Calculated properties

B_i at the CoSi<sub>2</sub>(111)/Ti(0001) CSL interface (Si-terminated CoSi<sub>2</sub>) (solute coverage 1 atom per 0.86 nm², 7:12 coincidence cell, 10.9° rotation, Ti strained -2.2% and -2.2%) was studied in r2SCAN (remark: not checked against measurements; an idealized interface, with no sites tried inside the Ti; the partner has distorted; it's nearly two separate defects in one place; the host has moments that may be an artifact; the interface was relaxed in a higher electronic state), where its segregation energy from its most stable form, which pushes one Co off its site into an interstice, in bulk CoSi2 (negative if bound) (most stable site) equals -1.89 eV.